DFT results

zinc blende boron arsenide, As vacancy (VAs), ground-state structure at each charge state q by HSE06 (remark: the same atoms are lower as another defect; not checked against measurements) => Ω_rel for q = +1 with EF at the valence-band maximum -1.2 Å^3, Ω_rel for q = +1 with EF at the conduction-band minimum -2.3 Å^3, dE_f/dε_∥ ((001) biaxial strain, tension positive, charge state +1, EF = E_VBM) 17 meV/%, ∂E_form/∂ε for [110] uniaxial loading with free lateral relaxation, tensile strain positive, charge +1, Fermi energy at the VBM 8 meV/%
silicon (Si), Pt–C defect pair (Pt(Si)–C(i)), charge +1, spin 1/2, about Cs symmetry, nucleus: Si with 1 C at 1.81 Å and 3 Si at 2.34 to 2.39 Å, 1.81 Å from the atom with the most spin by DD-PBE0 on HSE06 geometries (remark: the isotropic part lacks core polarization) => Si-29 contact hyperfine constant 23.6 MHz, axial component b of the ²⁹Si hyperfine tensor (A∥ = a + 2b) 0.80 MHz